r2SCAN gives cubic Au-Al compound Au₇Al (Fm3̄m, #225) a total DOS at the Fermi energy calculated with SOC of 0.31 per eV per atom. r2SCAN predicts that CeRh2Sn (Amm2) has a total DOS at the Fermi energy calculated with SOC of 0.37 per eV per atom. r2SCAN gives tetragonal Ta-V-Cr-Ru compound TaVCrRu (P4mm, #99) a total DOS at the Fermi energy calculated with SOC of 0.32 per eV per atom and an E_coh (SOC) of 5.67 eV/atom. r2SCAN gives orthorhombic Zr-Ru-Sn compound Zr₅Ru₆Sn (Immm, #71) a total DOS at the Fermi energy calculated with SOC of 0.14 per eV per atom. r2SCAN gives orthorhombic La-Pt-Sn compound La₂PtSn (Amm2, #38) a total DOS at the Fermi energy calculated with SOC of 0.40 per eV per atom. r2SCAN gives monoclinic Pd-In-Sn compound Pd₈In₂Sn (C2/m, #12) a total DOS at the Fermi energy calculated with SOC of 0.44 per eV per atom. r2SCAN predicts that Cr3RhIr2 (Imma) has a total DOS at the Fermi energy calculated with SOC of 1.16 per eV per atom and an E_coh (SOC) of 4.96 eV/atom. r2SCAN predicts that rhombohedral LuThS₂ (lutetium thorium sulfide) (R3̄m, #166) has a total DOS at the Fermi energy calculated with SOC of 0.49 per eV per atom. r2SCAN+U predicts that orthorhombic PtCr₂O₆ (platinum chromium oxide) (Pnnm, #58) has a total DOS at the Fermi energy calculated with SOC of 0.16 per eV per atom. r2SCAN predicts that rhombohedral Hf-Nb-Co compound HfNb₃Co₈ (R3m, #160) has a total DOS at the Fermi energy calculated with SOC of 0.70 per eV per atom and an E_coh (SOC) of 5.29 eV/atom. r2SCAN predicts that orthorhombic Mg-Pt-Ag compound Mg₃PtAg (Cmcm, #63) has a total DOS at the Fermi energy calculated with SOC of 0.32 per eV per atom. r2SCAN gives monoclinic IrPt₂Ge₄ (iridium platinum germanide) (C2/m, #12) a total DOS at the Fermi energy calculated with SOC of 0.24 per eV per atom.